Ti_Zn + H near the interface of amorphous Al2O3 on amorphous InGaZn4O7, in the amorphous InGaZn4O7, 2.3 Å away from interface 1; DFT-HSE06 (remark: one site in one model; a metastable level; the glass itself may hold the carrier; includes a wider rearrangement of the stack; a lower state of another sort isn't counted; this method missed its lab check); +2/+1 CTL referenced to the VBM of amorphous InGaZn4O7: 2.33 eV
the gas-phase reaction SnCl3(NiPr2) → SnCl3(NHiPr) + propene; transition-state theory on r2SCAN-D4//PBE0-D3(BJ) (remark: not checked against measurements); log10 k∞ (s⁻¹) at 200 °C: -12.7; log10 k∞ (s⁻¹) at 300 °C: -8.2; log10 k∞ (s⁻¹) at 400 °C: -5.0
amorphous TaB2 with one Ta atom replaced by Cu, mean of the per-site values; PBEsol on r2SCAN geometries (remark: not checked against measurements; a learned potential made the glass; some hops differ from the host atom's; sites were chosen for an easy hop of the host's atom); E_b(solute–V_Ta), neighbouring pair, positive for attraction: 0.01 eV
the reaction SiF4* → SiF3* + F* on Ir(211) precovered with 16.4 Si per nm², 1.09 nm² cell; r2SCAN+rVV10//rev-vdW-DF2 (remark: the same calculation in rev-vdW-DF2 missed its lab check on clean surfaces' barriers; the layer is metastable); transition-state energy relative to the gas-phase reactant: 0.49 eV; ΔΔE_TS (covered − clean, each vs. gas phase): 0.21 eV
bare Si(100) in the p(2×2) buckled-dimer reconstruction, AsH3 adsorbed, cell footprint 1.18 nm²; transition-state theory on rev-vdW-DF2//r2SCAN+rVV10 (remark: this method missed its lab check on desorption); Arrhenius desorption activation energy of the intact molecule at 250 °C: 0.73 eV; log10(k_des/s⁻¹) for molecular desorption at 150 °C: 6.8; log10(k_des/s⁻¹) for molecular desorption at 250 °C: 8.5; log10(k_des/s⁻¹) for molecular desorption at 350 °C: 9.6; log10(k_des/s⁻¹) for molecular desorption at 450 °C: 10.4
β-Ga2O3 (C2/m), Mn on Ga's site, on the 4i site with 6 O neighbours at a mean 2.00 Å; DFT-HSE06 (remark: this method missed its lab check on levels); zero-phonon line (ZPL) for hole capture at q = 0: 2.14 eV; relaxation energy for hole capture in charge state 0: 1.17 eV; ⟨ħω⟩ (h⁺ capture, initial q = 0): 64 meV; lower bound on the electron–phonon coupling strength (Huang–Rhys S) for hole capture at defect charge 0: 18.3; classical barrier ΔE_b for non-radiative hole capture in the 0 charge state: 0.20 eV; PL band maximum ħω_max for radiative capture of a VBM hole in charge state 0: 0.98 eV
bare monoclinic WO3(001), ordered monolayer of the amine C6H7N (R-NH2 → RNH2*, R = phenyl), 1.84 molecules per nm², 1 per cell; rev-vdW-DF2; mean number of surface anchoring bonds: 1 per molecule; N(molecule)–W(surface) bond length: 2.39 Å
RhOCl⁻ + Cl dissociation channel of electron attachment to an isolated RhOCl2 molecule; ωB97M-V//ωB97X-D3(BJ) (remark: not checked against measurements); thermodynamic threshold energy at 0 K: -0.39 eV
gaseous W(CO)5(N2), name: pentacarbonyl(dinitrogen)tungsten; B2GP-PLYP-D3(BJ)//ωB97X-D3(BJ) (remark: not checked against measurements); IP_vert: 8.37 eV; IE_ad: 8.31 eV; vertical electron affinity: 0.40 eV; EA (adiabatic, anion made up of loosely associated fragments): 1.10 eV; VDE of the anionic complex of weakly interacting fragments: 2.33 eV
reaction SiH2I2(g) + Si2H6(g) → SiH3SiHI2(g) + SiH4(g); PBE0-D3(BJ)//ωB97X-D3(BJ) (remark: not checked against measurements); enthalpy of reaction at 298 K: -9.4 kJ mol⁻¹
low-density amorphous InGaZnO4 (4.75 g/cm³), O atom (neighbours Zn at 1.97 Å (which has 4 O), In at 2.03 Å (4 O), In at 2.15 Å (6 O)), quenched structure 3, no defects, broadening of 1 eV, energy axis shifted so the ZnO peak matches experiment; r2SCAN with half a core hole (remark: such values missed their lab check; a learned potential made the glass); O K-edge absorption threshold (taken at a cross-section of 0.25 Mb): 530.69 eV; O K-edge XAS centroid (528–548 eV): 538.22 eV; energy of the 1st of 3 peaks in the oxygen K-edge X-ray absorption spectrum: 532.6 eV; O K-edge photoabsorption peak location (no. 2 of 3): 537.2 eV; O K-edge absorption peak energy (3rd of 3 peaks): 542.3 eV
pair of neutral O and In atoms in vacuum, lowest state identified, atoms colliding head-on, vs. initial relative kinetic energy; scalar-relativistic ωB97M-V (remark: not checked against measurements); r_min(E = 1000 eV): 0.4637 Å; r_min(E = 3000 eV): 0.2994 Å
otherwise Cl-covered Ge(001)-2×1, reaction SiH2Cl2(g) → SiH2Cl* + Cl* (dissociative adsorption) at the two atoms of one dimer (bare Ge and bare Ge), 2.56 nm² cell; r2SCAN+rVV10; Si–Ge distance for the bond formed in the reaction, in the product: 2.40 Å; Cl–Ge distance for the bond formed in the reaction, in the product: 2.16 Å
gas-phase reaction Si(OH)4 → Si(OH)3 + OH; ωB97M-V//PBE0-D3(BJ) (remark: not checked against measurements); bond-breaking enthalpy at 298 K: 577.0 kJ mol⁻¹; ΔG_r at 298 K and 1 bar: 526 kJ mol⁻¹; ΔG_r at 500 K and 1 bar: 491 kJ mol⁻¹; ΔG_r at 700 K and 1 bar: 457 kJ mol⁻¹
bond-switch-generated a-SiO2 of normal density, reaction Si-O + NH3 → Si-NH2 + H-O of one molecule with one Si-O bond, single 1.63 Å bond picked for low TS energy, attacked Si 4-fold coordinated by O, leaving O 2-fold coordinated by Si, bond angle at that O 131°; rev-vdW-DF2 on r2SCAN+rVV10 geometries (remark: not checked against measurements; the glass is a bond-switching model); insertion energy of the intact molecule from the gas phase to a site beside the bond in the empty glass: -0.53 eV
beta-Si3N4, Tc_Si, defect charge of -1; DFT-r2SCAN; atoms-in-molecules (AIM) charge of one silicon atom 3.1 Å from the defect's center: 3.09 e; average Bader charge of 3 N atoms 3.3 Å from the defect center: -2.31 e; average Bader charge of 2 Si atoms 3.3 Å from the defect center: 3.08 e
antipolar orthorhombic (Pbca) HfO2 with Y on 6.25% of the cation sites and Ta on 6.25% of the cation sites, stress-free, one quasi-random Hf28Y2Ta2O64 cell; r2SCAN+rVV10; volume per cation site: 33.07 Å^3
a-In-Ga-O (cation ratio In:Ga = 1:1), O atom (bonded to 1 In and 2 Ga at 1.84 to 2.10 Å), sample 4, generated by quenching, no defect introduced; r2SCAN with semicore states (remark: such values missed their lab check; a learned potential made the glass); nuclear quadrupole coupling constant C_Q of ¹⁷O: 5.45 MHz
gas-phase reaction Ti(OMe)4 + H2O → Ti(OH)(OMe)3 + MeOH; transition-state theory on ωB97M(2)//PBE0-D3(BJ) (remark: not checked against measurements; the saddle lies below the separated products; the barrier from the reactants' complex may be much higher); base-10 logarithm of the per-molecule reaction rate in s⁻¹ at 200 °C and p(co-reactant) = 100 Pa: 0.4; base-10 logarithm of the per-molecule reaction rate in s⁻¹ at 300 °C and p(co-reactant) = 100 Pa: 0.7; base-10 logarithm of the per-molecule reaction rate in s⁻¹ at 400 °C and p(co-reactant) = 100 Pa: 1.0
the gas-phase reaction Hf(OMe)4(NH3) → Hf(OMe)4 + NH3; CCSD(T)//PBE0-D3(BJ) (remark: not checked against measurements); bond-breaking enthalpy at 298 K: 57.6 kJ mol⁻¹
the gas-phase reaction Zr(MeCp)(OH)3 → Zr(MeCp)(OH)2 + OH; CCSD(T)//PBE0-D3(BJ) (remark: not checked against measurements); bond-breaking enthalpy at 298 K: 490.3 kJ mol⁻¹
alpha-Al2O3, (F_O + H_i) complex, charge -1, spin 1/2, about C1 symmetry, nucleus: O with 4 Al at 1.79 to 2.06 Å, 1.88 Å from the atom with the most spin; r2SCAN on HSE06 geometries (remark: this charge is never the stable one); eQV_zz/h at the ¹⁷O nucleus: 1.70 MHz; N↑ − N↓ in the atom's Voronoi cell: 0.098 electrons
pair of neutral Se and Ta atoms in vacuum, spin treatment: unrestricted, state: lowest found; scalar-relativistic r2SCAN; net number of unpaired spins at a separation of 1.4 Å: 3
single V atom on freestanding 1H-TaS2 monolayer with an S divacancy formed by removing the top and bottom S atoms of one column; RPBE on rev-vdW-DF2 geometries (remark: not checked against measurements; assumes that the spin changes freely); cross-layer diffusion barrier starting at the landing site: 2.31 eV
a-In-Zn-O (cation ratio In:Zn = 1:3), Zn atom (neighbours O at 1.91, 1.92 and 2.01 Å; nearest metal Zn at 3.01 Å; 2.0 Å from the defect) at an O vacancy (charge +1; the missing O was bonded to 1 In and 3 Zn; nearest metals Zn at 1.8 Å, Zn at 2.0 Å, Zn at 2.4 Å, In at 2.6 Å and Zn at 3.1 Å); HSE06 on r2SCAN geometries (remark: not checked against measurements; a learned potential made the glass; it may ionize in a larger cell; the isotropic part lacks core polarization; this form is never the stable one in HSE06); ⁶⁷Zn isotropic hyperfine parameter A_iso: 145 MHz; principal value of A(⁶⁷Zn) with the smallest magnitude: 136 MHz; ⁶⁷Zn hyperfine principal value (intermediate in magnitude): 139 MHz; ⁶⁷Zn hyperfine coupling A_zz (largest-magnitude principal value): 160 MHz
pair of neutral V and Ir atoms in vacuum, lowest-energy electronic solution found; scalar-relativistic r2SCAN; splitting between the two lowest-energy electron configurations found (R = 0.3 Å): 0.27 eV; splitting between the two lowest-energy electron configurations found (R = 0.35 Å): 0.09 eV; splitting between the two lowest-energy electron configurations found (R = 0.45 Å): 0.12 eV; splitting between the two lowest-energy electron configurations found (R = 0.5 Å): 0.53 eV; splitting between the two lowest-energy electron configurations found (R = 0.6 Å): 0.67 eV; splitting between the two lowest-energy electron configurations found (R = 0.7 Å): 0.78 eV
ordered Hf0.5Zr0.5O2 (Pc), (Al_Zr + Al_Zr) complex, -2 charge state, polar o-phase, Hf and Zr ordered on alternate (001) planes; DFT-r2SCAN; atoms-in-molecules (AIM) charge of one oxygen atom 3.8 Å from the defect's center: -1.25 e; atoms-in-molecules (AIM) charge of one zirconium atom 4.3 Å from the defect's center: 2.65 e
uncovered (0001) face of ruthenium, surface Ru atom (bonded to 9 Ru, and to O of the adsorbate; level with the adsorbate-free surface's top heavy atom) beside intact adsorbed MeOH, adsorption density 0.99 nm⁻²; PBEsol ΔSCF on r2SCAN+rVV10 geometries; Fermi-referenced Ru 3d5/2 XPS binding energy calibrated to a single measured peak: 279.86 eV; Ru 3d5/2 CLS relative to the substrate component: -0.13 eV
amorphous HfO2 surface bearing 6.7 OH groups per nm², reaction O-H* + HfCp(NMe2)3 → O-Hf(C5H5)(NMe2)2* + HNMe2 (HfCp(NMe2)3 = (cyclopentadienyl)tris(dimethylamido)hafnium) at a full inhibitor layer of methanesulfonic acid (bound by MeSO3H + OH* → CH3SO3* + H2O; 4.2 per nm²), cell footprint 1.19 nm²; r2SCAN+rVV10 (remark: not checked against measurements; a product has no bond to the surface, and might desorb; a surface atom is drawn up, over an unknown barrier; one patch of a glass that a learned potential made); reaction energy before product desorption, relative to the separated reactants: 0.38 eV; ΔE_r for non-interacting reactants going to non-interacting products: 0.47 eV
the gas-phase reaction Te(SiMe3)2 + NH3 → Te(SiMe3)(NH2) + SiHMe3; CCSD(T)//PBE0-D3(BJ) (remark: not checked against measurements; the barrier from the reactants' complex may be much higher); single-step enthalpy of the transition state relative to separated reactants at 298 K: 316.0 kJ mol⁻¹
Si3Ge:Te (P-4m2, 12.5% of Ge sites, [Te] = 1.5×10²¹ cm⁻³), ordered alloy supercell, periodic charge-neutral doping, pristine r2SCAN lattice constants, SOC not included; LAK on r2SCAN geometries (remark: not checked against measurements; the sampled k-points may miss some valleys); Fermi level relative to the conduction band minimum of the undoped host at the same electron concentration with a jellium background: 0.664 eV
gas-phase reaction MoF6 + NH3 → MoF5(NH2) + HF; transition-state theory on PBE0-D3(BJ) (remark: not checked against measurements; the barrier from the reactants' complex may be much higher); base-10 logarithm of the per-molecule reaction rate in s⁻¹ at 200 °C and p(co-reactant) = 100 Pa: -4.8; base-10 logarithm of the per-molecule reaction rate in s⁻¹ at 300 °C and p(co-reactant) = 100 Pa: -3.5; base-10 logarithm of the per-molecule reaction rate in s⁻¹ at 400 °C and p(co-reactant) = 100 Pa: -2.5